When an oxygen self-interstitial in corundum (alumina) (charge +1, spin 1/2, about C1 symmetry, nucleus: Al with 6 O at 1.81 to 1.98 Å, 2.44 Å from the atom with the most spin) is calculated with DD-PBE0 on HSE06 geometries (remark: the isotropic part lacks core polarization), the isotropic hyperfine parameter a for ²⁷Al is 5.05 MHz and the ²⁷Al dipolar hyperfine coupling b (A∥ = a_iso + 2b) is 1.62 MHz.